crystal; case; theory; remark; ⁷³Ge Fermi contact hyperfine interaction [MHz]; anisotropic ⁷³Ge hyperfine coupling constant b (A∥ = a + 2b) [MHz]
zincblende Si0.5Ge0.5; substitutional N impurity at the Si site, an ordered alloy, charge 0, spin 1/2, about Td symmetry, nucleus: Ge with 1 N at 2.13 Å and 3 Si at 2.44 Å, with the most spin, mean of 4 alike; DFT-HSE06; the isotropic part lacks core polarization; -37.6; -3.59